Simulation summary

rev-vdW-DF2 predicts that Mg₂PbGeO₄ [Cm] has an electron effective mass m* of 0.48 mₑ.
WC gives hexagonal La₂O₃ ((101̄0)-plane biaxial strain: +1.5%) (remark: doubtful) an electron effective mass m* of 1.45 mₑ.
PBE predicts that In2Al3BN6 [Cm] has an electron effective mass m* of 0.23 mₑ.
LDA predicts that InGaAl₂P₄ [R3m] (-0.75% [0001] uniaxial strain) (remark: doubtful) has an electron effective mass m* of 0.16 mₑ.